{"compound": "RhSi", "space_group": "Pnma, No. 62", "system": "native silicon interstitial (Si_i)", "method": "RPBE", "remark": "the same calculation in r2SCAN missed its lab check on diffusion in compounds; a lower path may exist", "migration barrier (along a) [eV]": 1.28, "activation energy of diffusion, formation plus migration (along a, stoichiometric crystal at 300 °C) [eV]": 4.05}